Computed values

At the r²SCAN+rVV10 level, amorphous Hf₀.₆Al₀.₂Zr₀.₂Ox (remark: a learned potential made the glass; this method failed its lab check; its conductivities tend to be low) shows a thermal conductivity (Allen-Feldman, 600 K) of 1.08 W/m·K.

At the r²SCAN+rVV10 level, (Ga2O3)0.323(In2O3)0.252(ZnO)0.425 glass (remark: a learned potential made the glass; this method failed its lab check; its conductivities tend to be low) shows a thermal conductivity (Allen-Feldman, 600 K) of 0.844 W/m·K.

At the r²SCAN+rVV10 level, (ZnO)0.539(MgO)0.337(In2O3)0.067(Ga2O3)0.056 glass (remark: a learned potential made the glass; this method failed its lab check; its conductivities tend to be low) shows a thermal conductivity (Allen-Feldman, 600 K) of 0.927 W/m·K.

According to r²SCAN+rVV10, amorphous Al90Sc10 oxynitride with 27% N (remark: a learned potential made the glass; this method failed its lab check; its conductivities tend to be low) has a thermal conductivity (Allen-Feldman, 100 K) of 0.559 W/m·K, a thermal conductivity (Allen-Feldman, 150 K) of 0.897 W/m·K, a thermal conductivity (Allen-Feldman, 200 K) of 1.16 W/m·K, a thermal conductivity (Allen-Feldman, 250 K) of 1.35 W/m·K, a thermal conductivity (Allen-Feldman, 400 K) of 1.66 W/m·K and a thermal conductivity (Allen-Feldman, 500 K) of 1.77 W/m·K.

According to r²SCAN+rVV10, SiO1.634N0.244 glass (remark: a learned potential made the glass; this method failed its lab check; its conductivities tend to be low) has a thermal conductivity (Allen-Feldman, 600 K) of 1.22 W/m·K.

At the r²SCAN+rVV10 level, (La2O3)0.391(HfO2)0.438(Nb2O5)0.172 glass (remark: a learned potential made the glass; this method failed its lab check; its conductivities tend to be low) shows a thermal conductivity (Allen-Feldman, 600 K) of 0.821 W/m·K.

According to r²SCAN+rVV10, (SnO2)0.81(In2O3)0.125(Al2O3)0.065 glass (remark: a learned potential made the glass; this method failed its lab check; its conductivities tend to be low) has a thermal conductivity (Allen-Feldman, 600 K) of 0.912 W/m·K.

According to r²SCAN+rVV10, Si58H42 glass (at.%, ρ = 2.048 g/cm³) (remark: a learned potential made the glass; this method failed its lab check; its conductivities tend to be low) has a thermal conductivity (Allen-Feldman, 100 K) of 0.326 W/m·K, a thermal conductivity (Allen-Feldman, 150 K) of 0.411 W/m·K, a thermal conductivity (Allen-Feldman, 200 K) of 0.466 W/m·K, a thermal conductivity (Allen-Feldman, 250 K) of 0.504 W/m·K, a thermal conductivity (Allen-Feldman, 400 K) of 0.561 W/m·K and a thermal conductivity (Allen-Feldman, 500 K) of 0.579 W/m·K.

At the r²SCAN+rVV10 level, (SnO2)0.817(In2O3)0.112(Ga2O3)0.071 glass (remark: a learned potential made the glass; this method failed its lab check; its conductivities tend to be low) shows a thermal conductivity (Allen-Feldman, 100 K) of 0.431 W/m·K, a thermal conductivity (Allen-Feldman, 150 K) of 0.578 W/m·K, a thermal conductivity (Allen-Feldman, 200 K) of 0.681 W/m·K, a thermal conductivity (Allen-Feldman, 250 K) of 0.753 W/m·K, a thermal conductivity (Allen-Feldman, 400 K) of 0.867 W/m·K and a thermal conductivity (Allen-Feldman, 500 K) of 0.901 W/m·K.

According to r²SCAN+rVV10, Ge31As25Sb13Te31 glass (remark: a learned potential made the glass; this method failed its lab check; its conductivities tend to be low) has a thermal conductivity (Allen-Feldman, 600 K) of 0.164 W/m·K.

At the r²SCAN+rVV10 level, (Ga2O3)0.602(In2O3)0.25(ZnO)0.148 glass (remark: a learned potential made the glass; this method failed its lab check; its conductivities tend to be low) shows a thermal conductivity (Allen-Feldman, 100 K) of 0.470 W/m·K, a thermal conductivity (Allen-Feldman, 150 K) of 0.620 W/m·K, a thermal conductivity (Allen-Feldman, 200 K) of 0.721 W/m·K, a thermal conductivity (Allen-Feldman, 250 K) of 0.790 W/m·K, a thermal conductivity (Allen-Feldman, 400 K) of 0.898 W/m·K and a thermal conductivity (Allen-Feldman, 500 K) of 0.930 W/m·K.

At the r²SCAN+rVV10 level, (In2O3)0.579(Al2O3)0.15(Ga2O3)0.14(SnO2)0.131 glass (remark: a learned potential made the glass; this method failed its lab check; its conductivities tend to be low) shows a thermal conductivity (Allen-Feldman, 100 K) of 0.429 W/m·K, a thermal conductivity (Allen-Feldman, 150 K) of 0.571 W/m·K, a thermal conductivity (Allen-Feldman, 200 K) of 0.670 W/m·K, a thermal conductivity (Allen-Feldman, 250 K) of 0.739 W/m·K, a thermal conductivity (Allen-Feldman, 400 K) of 0.845 W/m·K and a thermal conductivity (Allen-Feldman, 500 K) of 0.877 W/m·K.

At the r²SCAN+rVV10 level, Si0.53Ca0.47O1.19N0.227 glass (remark: a learned potential made the glass; this method failed its lab check; its conductivities tend to be low) shows a thermal conductivity (Allen-Feldman, 600 K) of 1.03 W/m·K.

At the r²SCAN+rVV10 level, Si68H32 glass (at.%, ρ = 1.842 g/cm³) (remark: a learned potential made the glass; the alloy has partly unmixed; this method failed its lab check; its conductivities tend to be low) shows a thermal conductivity (Allen-Feldman, 100 K) of 0.295 W/m·K, a thermal conductivity (Allen-Feldman, 150 K) of 0.375 W/m·K, a thermal conductivity (Allen-Feldman, 200 K) of 0.423 W/m·K, a thermal conductivity (Allen-Feldman, 250 K) of 0.453 W/m·K, a thermal conductivity (Allen-Feldman, 400 K) of 0.495 W/m·K and a thermal conductivity (Allen-Feldman, 500 K) of 0.506 W/m·K.

According to r²SCAN+rVV10, Hf0.79Si0.21O1.797N0.135 glass (remark: a learned potential made the glass; this method failed its lab check; its conductivities tend to be low) has a thermal conductivity (Allen-Feldman, 600 K) of 0.887 W/m·K.

According to r²SCAN+rVV10, (In2O3)0.5(Al2O3)0.283(Ga2O3)0.104(SiO2)0.113 glass (remark: a learned potential made the glass; this method failed its lab check; its conductivities tend to be low) has a thermal conductivity (Allen-Feldman, 100 K) of 0.414 W/m·K, a thermal conductivity (Allen-Feldman, 150 K) of 0.558 W/m·K, a thermal conductivity (Allen-Feldman, 200 K) of 0.660 W/m·K, a thermal conductivity (Allen-Feldman, 250 K) of 0.732 W/m·K, a thermal conductivity (Allen-Feldman, 400 K) of 0.848 W/m·K and a thermal conductivity (Allen-Feldman, 500 K) of 0.884 W/m·K.

According to r²SCAN+rVV10, Al0.56Hf0.44O0.688N0.688 glass (remark: a learned potential made the glass; this method failed its lab check; its conductivities tend to be low) has a thermal conductivity (Allen-Feldman, 100 K) of 0.335 W/m·K, a thermal conductivity (Allen-Feldman, 150 K) of 0.491 W/m·K, a thermal conductivity (Allen-Feldman, 200 K) of 0.619 W/m·K, a thermal conductivity (Allen-Feldman, 250 K) of 0.719 W/m·K, a thermal conductivity (Allen-Feldman, 400 K) of 0.894 W/m·K and a thermal conductivity (Allen-Feldman, 500 K) of 0.952 W/m·K.

At the r²SCAN+rVV10 level, Ge25Te15Se60 glass (remark: a learned potential made the glass; this method failed its lab check; its conductivities tend to be low) shows a thermal conductivity (Allen-Feldman, 100 K) of 0.120 W/m·K, a thermal conductivity (Allen-Feldman, 150 K) of 0.127 W/m·K, a thermal conductivity (Allen-Feldman, 200 K) of 0.130 W/m·K, a thermal conductivity (Allen-Feldman, 250 K) of 0.132 W/m·K, a thermal conductivity (Allen-Feldman, 400 K) of 0.134 W/m·K and a thermal conductivity (Allen-Feldman, 500 K) of 0.134 W/m·K.

At the r²SCAN+rVV10 level, Ge12Si28Sb14Se46 glass (remark: a learned potential made the glass; this method failed its lab check; its conductivities tend to be low) shows a thermal conductivity (Allen-Feldman, 600 K) of 0.163 W/m·K.

At the r²SCAN+rVV10 level, amorphous Ge23Sb23Ga13Se41 (remark: a learned potential made the glass; this method failed its lab check; its conductivities tend to be low) shows a thermal conductivity (Allen-Feldman, 100 K) of 0.161 W/m·K, a thermal conductivity (Allen-Feldman, 150 K) of 0.171 W/m·K, a thermal conductivity (Allen-Feldman, 200 K) of 0.176 W/m·K, a thermal conductivity (Allen-Feldman, 250 K) of 0.178 W/m·K, a thermal conductivity (Allen-Feldman, 400 K) of 0.180 W/m·K and a thermal conductivity (Allen-Feldman, 500 K) of 0.181 W/m·K.

According to r²SCAN+rVV10, (SiO2)0.866(MgO)0.103(P2O5)0.031 glass (remark: a learned potential made the glass; this method failed its lab check; its conductivities tend to be low) has a thermal conductivity (Allen-Feldman, 600 K) of 1.06 W/m·K.

At the r²SCAN+rVV10 level, (Ta2O5)0.333(SiO2)0.573(TiO2)0.093 glass (remark: a learned potential made the glass; this method failed its lab check; its conductivities tend to be low) shows a thermal conductivity (Allen-Feldman, 100 K) of 0.350 W/m·K, a thermal conductivity (Allen-Feldman, 150 K) of 0.465 W/m·K, a thermal conductivity (Allen-Feldman, 200 K) of 0.545 W/m·K, a thermal conductivity (Allen-Feldman, 250 K) of 0.605 W/m·K, a thermal conductivity (Allen-Feldman, 400 K) of 0.717 W/m·K and a thermal conductivity (Allen-Feldman, 500 K) of 0.759 W/m·K.

According to r²SCAN+rVV10, amorphous In9Se91 (remark: a learned potential made the glass; this method failed its lab check; its conductivities tend to be low) has a thermal conductivity (Allen-Feldman, 600 K) of 0.137 W/m·K.

At the r²SCAN+rVV10 level, (SnO2)0.654(Ga2O3)0.235(ZnO)0.111 glass (remark: a learned potential made the glass; this method failed its lab check; its conductivities tend to be low) shows a thermal conductivity (Allen-Feldman, 100 K) of 0.454 W/m·K, a thermal conductivity (Allen-Feldman, 150 K) of 0.611 W/m·K, a thermal conductivity (Allen-Feldman, 200 K) of 0.721 W/m·K, a thermal conductivity (Allen-Feldman, 250 K) of 0.798 W/m·K, a thermal conductivity (Allen-Feldman, 400 K) of 0.919 W/m·K and a thermal conductivity (Allen-Feldman, 500 K) of 0.957 W/m·K.